DFT results

rhombohedral Br1 Rb1 S3 (R3m, #160) / r2SCAN / calculated Eg^dir 1.941 eV
orthorhombic SrCuGa2Sn intermetallic (Imm2, #44) / r2SCAN / calculated band-gap energy 0.00 eV